Simulation summary

Y2CoCrO6(010) surface (P2_1/c), terminated by 2 O, with Y beneath by r2SCAN+U => energy of occupied surface states above the valence band maximum 0.31 eV, bulk CBM minus lowest unoccupied surface-state energy 0.33 eV, mean tensile surface stress (τ11 + τ22)/2 0.5 N/m
CsHSi2O5(010) surface (Pnma), terminated by half a plane of O, with half a plane of H, half a plane of O, Si, CsO, Si, 2 O, H, 2 O and Si beneath by DFT (r2SCAN) => energy of occupied surface states above the valence band maximum 1.20 eV, mean tensile surface stress (τ11 + τ22)/2 -0.1 N/m
Ag2PdF4 (I4/mmm), (301) surface, ending in AgF2 over Pd by DFT (r2SCAN) => energy of occupied surface states above the valence band maximum 0.42 eV, mean tensile surface stress (τ11 + τ22)/2 0.2 N/m
Ga4As3P(210) surface (P-43m), terminated by half a plane of As, with 2 Ga beneath by DFT (r2SCAN) => energy of occupied surface states above the valence band maximum 0.48 eV, mean tensile surface stress (τ11 + τ22)/2 0.5 N/m
BaCaGa4O8(110) surface (Imm2), terminated by half a plane of Ba, with GaO beneath by DFT (r2SCAN) => energy of occupied surface states above the valence band maximum 1.05 eV, mean tensile surface stress (τ11 + τ22)/2 -0.1 N/m
SrCa4O5(101) surface (C2/m), SrCa4O5-terminated, with SrCa4O5 beneath by DFT (r2SCAN) => energy of occupied surface states above the valence band maximum 0.14 eV, bulk CBM minus lowest unoccupied surface-state energy 0.64 eV, mean tensile surface stress (τ11 + τ22)/2 2.0 N/m
CaIn2O4(100) surface (Fd-3m), terminated by half a plane of Ca, with 2 O beneath by DFT (r2SCAN) => energy of occupied surface states above the valence band maximum 0.35 eV, mean tensile surface stress (τ11 + τ22)/2 1.3 N/m
Cr2SiO4(111) surface (Fddd), Cr-terminated, with O beneath by r2SCAN+U => energy of occupied surface states above the valence band maximum 0.56 eV, bulk CBM minus lowest unoccupied surface-state energy 0.26 eV, mean tensile surface stress (τ11 + τ22)/2 -0.5 N/m
Sr3(BO3)As(10-11) surface (P6_3/mmc), terminated by half a plane of As, with Sr beneath by DFT (r2SCAN) => energy of occupied surface states above the valence band maximum 0.62 eV, bulk CBM minus lowest unoccupied surface-state energy 1.24 eV, mean tensile surface stress (τ11 + τ22)/2 0.2 N/m
m-LaVO4(102) surface, terminated by 2 O (out of LaVO4), with LaVO2 (out of LaVO4) and LaVO4 beneath by DFT (r2SCAN) => energy of occupied surface states above the valence band maximum 0.84 eV, mean tensile surface stress (τ11 + τ22)/2 0.4 N/m
NiRuF6(0001) surface (R-3), terminated by half a plane of Ni, with 3 F beneath by r2SCAN+U => energy of occupied surface states above the valence band maximum 0.36 eV, mean tensile surface stress (τ11 + τ22)/2 -1.2 N/m
Cs3HgCl5(011) surface (Pnma), Cl-terminated, with Cl and Cs beneath by r2SCAN+rVV10 => energy of occupied surface states above the valence band maximum 0.48 eV, mean tensile surface stress (τ11 + τ22)/2 -0.1 N/m
Bi2CoO3(SO4) (Pbcm), (121)-oriented surface, O-terminated, with Co (out of CoO), O (out of CoO) and BiO beneath by r2SCAN+U+rVV10 => energy of occupied surface states above the valence band maximum 0.14 eV, mean tensile surface stress (τ11 + τ22)/2 0.2 N/m
rutile NiF2 (P42/mnm), (101) surface, ending in F over Ni by r2SCAN+U => energy of occupied surface states above the valence band maximum 0.17 eV, bulk CBM minus lowest unoccupied surface-state energy 0.25 eV, mean tensile surface stress (τ11 + τ22)/2 1.0 N/m
YWO4(131) surface (Cmmm), O-terminated, with YWO2 beneath by r2SCAN+U => energy of occupied surface states above the valence band maximum 0.73 eV, mean tensile surface stress (τ11 + τ22)/2 1.6 N/m
Ba2NH(0001) surface (R-3m), terminated by half a plane of H, with Ba beneath by DFT (r2SCAN) => energy of occupied surface states above the valence band maximum 0.13 eV, mean tensile surface stress (τ11 + τ22)/2 -0.3 N/m
In2AlN3(100) surface (Cmc2_1), In-terminated, with N beneath by DFT (r2SCAN) => energy of occupied surface states above the valence band maximum 0.14 eV, mean tensile surface stress (τ11 + τ22)/2 0.6 N/m
MnTi4(PO4)6(01-12) surface (R-3), P-terminated, with 2 O beneath by r2SCAN+U => energy of occupied surface states above the valence band maximum 1.12 eV, mean tensile surface stress (τ11 + τ22)/2 0.8 N/m
KPrS2(10-11) surface (R-3m), terminated by half a plane of K, with S beneath by r2SCAN+rVV10 (remark: 4f levels left out) => energy of occupied surface states above the valence band maximum 0.24 eV, mean tensile surface stress (τ11 + τ22)/2 0.2 N/m
CoCr2Se4(20-1) surface (C2/m), Se-terminated, with Cr beneath by DFT (r2SCAN) => energy of occupied surface states above the valence band maximum 0.12 eV, mean tensile surface stress (τ11 + τ22)/2 1.0 N/m
Ba2MgTeO6 (Fm-3m), (110) surface, ending in 2 O over Ba2MgTeO2 by DFT (r2SCAN) => energy of occupied surface states above the valence band maximum 0.50 eV, mean tensile surface stress (τ11 + τ22)/2 0.4 N/m
MgB2C2(112) surface (Cmce), terminated by half a plane of B4C2, with C beneath by DFT (r2SCAN) => energy of occupied surface states above the valence band maximum 0.41 eV, bulk CBM minus lowest unoccupied surface-state energy 0.17 eV, mean tensile surface stress (τ11 + τ22)/2 0.3 N/m
CaSnO3(011) surface (Cmcm), O-terminated, with O and O beneath by DFT (r2SCAN) => energy of occupied surface states above the valence band maximum 1.36 eV, bulk CBM minus lowest unoccupied surface-state energy 0.75 eV, mean tensile surface stress (τ11 + τ22)/2 0.8 N/m
Li3TaO4(11-1) surface (P2/c), Li2O-terminated, with LiO, 2 O, LiTa, 2 O, Ta and LiO beneath by DFT (r2SCAN) => energy of occupied surface states above the valence band maximum 0.20 eV, mean tensile surface stress (τ11 + τ22)/2 1.1 N/m
clinopyroxene CaZnGe2O6(11-1) surface, Ge-terminated, with O beneath by DFT (r2SCAN) => energy of occupied surface states above the valence band maximum 0.16 eV, mean tensile surface stress (τ11 + τ22)/2 -0.7 N/m
CsReO4 (Pnma), (011) surface, ending in Cs over O by DFT (r2SCAN) => energy of occupied surface states above the valence band maximum 0.13 eV, mean tensile surface stress (τ11 + τ22)/2 0.0 N/m
RbSbF6 (R-3), (10-11) surface, ending in half a plane of Rb over F by DFT (r2SCAN) => energy of occupied surface states above the valence band maximum 0.13 eV, mean tensile surface stress (τ11 + τ22)/2 -0.2 N/m
Cs3CoBr5 (I4/mcm), (110) surface, ending in half a plane of Cs2Br2 over Cs by r2SCAN+U+rVV10 => energy of occupied surface states above the valence band maximum 0.32 eV, mean tensile surface stress (τ11 + τ22)/2 0.0 N/m
CaV3O7(201) surface (Pnma), terminated by O (out of VO), with O, CaO2, CaVO2, V (out of VO) and 2 O beneath by r2SCAN+U => energy of occupied surface states above the valence band maximum 0.39 eV, bulk CBM minus lowest unoccupied surface-state energy 0.43 eV, mean tensile surface stress (τ11 + τ22)/2 0.5 N/m
La3MoO6(10-11) surface (R-3), terminated by half a plane of Mo, with O beneath by r2SCAN+U => energy of occupied surface states above the valence band maximum 0.15 eV, bulk CBM minus lowest unoccupied surface-state energy 1.22 eV, mean tensile surface stress (τ11 + τ22)/2 -0.9 N/m
CaAlF5 (P21/c), (011) surface, ending in F over 2 F and Al by DFT (r2SCAN) => energy of occupied surface states above the valence band maximum 0.46 eV, bulk CBM minus lowest unoccupied surface-state energy 0.59 eV, mean tensile surface stress (τ11 + τ22)/2 1.2 N/m
RbLi6(BO3)2F(100) surface (Pnma), Li4O2-terminated, with F beneath by DFT (r2SCAN) => energy of occupied surface states above the valence band maximum 0.27 eV, mean tensile surface stress (τ11 + τ22)/2 0.0 N/m